DFT results

formula & space group & method & result \\
\hline
rhombohedral Ta$_2$WB$_6$ & R$\bar{3}$m, #166 & HSE06 & calculated E$_g$ 0.0 eV \\
NaAlSiO4 & I-4 & vdW-DF2 & average electron effective mass 0.48 mₑ \\
monoclinic strontium pyrotantalate (Sr$_2$Ta$_2$O$_7$) & C2/m, #12 & GGA-PBEsol & lowest zone-center optical phonon frequency (negative if imaginary) 70.94 cm⁻¹; average high-frequency dielectric constant 3.323; long-wavelength refractive index n$_∞$ averaged over polarisation directions 1.823 \\
Ti3VNi4 & P4/mmm & r²SCAN & calculated E$_g$ 0.0 eV \\